DFT results

| crystal | system | method | remark | net GPC (Ni, 100 °C) [atoms/nm²] | net GPC (Si, 100 °C) [atoms/nm²] |
|---|---|---|---|---|---|
| thermal ALD of Ni2Si on Ni-terminated δ-Ni2Si(100) (axes b < a < c) from NiCp(NO), then SiH3Cl | doses: 10 Pa for 2 s then 100 Pa for 10 s, with 5 s purges | a mean-field microkinetic model on r2SCAN+rVV10//rev-vdW-DF2 (worse than guessing on published processes) | this model missed its lab check; the precursor already loosens a ligand as it lands; the model has no sink for the precursor's carbon, so any that stays limits growth; some by-products' volatility is assumed; saturation is unsure, as dense layers rebuild the surface; self-limited growth, off the film's composition, with solid Si3N4 favoured | 3.1 | 4.3 |